{"compound": "Ag4ClF3", "space_group": "Pmmn", "method": "r²SCAN", "distance to the next valence band [eV]": 0.00}
{"compound": "monoclinic Ag5SiTe6", "space_group": "C2/m, No. 12", "method": "r2SCAN+rVV10", "states at the Fermi level per eV per atom of its element (Ag 4d)": 0.14, "states at the Fermi level per eV per atom of its element (Si 3p)": 0.10, "states at the Fermi level per eV per atom of its element (Te 5s)": 0.014, "states at the Fermi level per eV per atom of its element (Te 5p)": 0.64}
{"compound": "LaCu2GeN", "space_group": "Cmcm", "method": "r²SCAN", "colour CIELAB (L*)": 65, "colour CIELAB (a*)": 10, "colour CIELAB (b*)": -3, "colour CIELAB (C*)": 11}
{"compound": "TiO(SO4)", "space_group": "Pnma", "method": "r²SCAN", "electrons per atom (filled shells, Ti 3d)": 2.0, "band centre from the valence band top (filled shells, Ti 3d) [eV]": -3.67, "electrons per atom (filled shells, S 3p)": 1.2, "band centre from the valence band top (filled shells, S 3p) [eV]": -6.78, "electrons per atom (filled shells, O 2p)": 4.8, "band centre from the valence band top (filled shells, O 2p) [eV]": -3.19}
{"compound": "monoclinic Ti3Te2Se2", "space_group": "C2/m, No. 12", "method": "r²SCAN", "elastic constant (C44) [GPa]": 41.9, "elastic constant (C55) [GPa]": 31.7, "elastic constant (C66) [GPa]": 52.8, "elastic constant (C15) [GPa]": -13.9, "elastic constant (C25) [GPa]": -0.9, "elastic constant (C35) [GPa]": 1.5}
{"compound": "YSn", "space_group": "Pnma", "method": "r²SCAN", "states at the Fermi level per eV per atom of its element (Y 4d)": 0.64, "states at the Fermi level per eV per atom of its element (Sn 5s)": 0.011, "states at the Fermi level per eV per atom of its element (Sn 5p)": 0.18}
{"compound": "La2MgNi3Ge4", "space_group": "P-4m2", "method": "r²SCAN", "bulk modulus [GPa]": 102}
{"compound": "orthorhombic Li2VCl4", "space_group": "Cmmm, No. 65", "method": "HSE", "calculated least direct gap [eV]": 4.47}
{"compound": "monoclinic C14H16CdCl4N2", "space_group": "P2_1/c, No. 14", "method": "r2SCAN+rVV10", "formation energy [eV/atom]": -0.3}
{"compound": "cubic ordered Zr0.5Ti0.5Ta0.5Nb0.5", "space_group": "F-43m, No. 216", "method": "r²SCAN", "mean Bader charge (Zr) [e]": 0.77, "mean Bader charge (Ti) [e]": 0.77, "mean Bader charge (Ta) [e]": -0.94, "mean Bader charge (Nb) [e]": -0.60}
{"compound": "Mn2Cu3Ge", "space_group": "P63/mmc", "method": "r²SCAN", "shear modulus [GPa]": 67.2, "Young's modulus [GPa]": 170, "Poisson ratio": 0.27, "density [g/cm³]": 7.71, "hydrostatic bulk modulus [GPa]": 122, "universal anisotropy index": 0.05}
{"compound": "orthorhombic Y3RhPt2InSn2", "space_group": "Amm2, No. 38", "method": "r²SCAN", "mean interband ε2 from 800 to 2500 nm": 16}
{"compound": "Ni4CuGe", "space_group": "C2/m", "method": "r²SCAN", "states at the Fermi level [per eV per atom]": 0.77}
{"compound": "triclinic Cu3TaNbO8", "space_group": "P1, No. 1", "method": "r²SCAN", "magnetic moment [μB/atom]": 0.0}
{"compound": "tetragonal Ti2WNi", "space_group": "P4/mmm, No. 123", "method": "r²SCAN", "nearest neighbours (Ti–Ni) [Å]": 2.66, "nearest neighbours (Ti–W) [Å]": 2.69}
{"compound": "CuMgPu2O8", "space_group": "Cmmm", "method": "r²SCAN", "hole mass (along c) [m_e]": 0.85, "hole mass (along a) [m_e]": 9.5, "hole mass (along b) [m_e]": 10}